First-principles data

wurtzite AlN (P63mc), Be on Al's site next to interstitial H, charge 0, C3v symmetry by PBEsol at r2SCAN's lattice -> bond length H-N (at the defect) 1.028 Å, distance H···N (to the nearest acceptor that the defect's H faces) 2.424 Å, mean distance from Be to 3 N neighbours (for the defect's Be) 1.715 Å